At the OFR2 level, Sc3InO (Pm-3m) shows a mean atomic volume of 17.2 A^3/atom.
At the DFT (PBEsol) level, MgCdZn4O6 (P3) (+3% biaxial strain in the (0001) plane) shows a mean atomic volume of 12.8 A^3/atom.
At the PET-OMat-S (machine-learned potential) level, tetragonal Pt5CoSi3 (No. 119) shows a mean atomic volume of 15.1 A^3/atom.
According to r2SCAN meta-GGA, orthorhombic TaZr2VSi4 (No. 47) (pressure: 12 GPa) has a mean atomic volume of 14.9 A^3/atom.
According to DFT (PBEsol), orthorhombic GaInHf4 (No. 65) (+1.2% strain applied along the [010] axis) has a mean atomic volume of 20.4 A^3/atom.
According to r2SCAN+D3(BJ), monoclinic ReNbSe4 (No. 6) has a mean atomic volume of 20.8 A^3/atom.
According to DFT (PBEsol), triclinic Sn4Ge4SeSTe6 (No. 2) has a mean atomic volume of 26.9 A^3/atom.
At the r2SCAN meta-GGA level, cubic Co2VGe (No. 225) shows a mean atomic volume of 11.7 A^3/atom.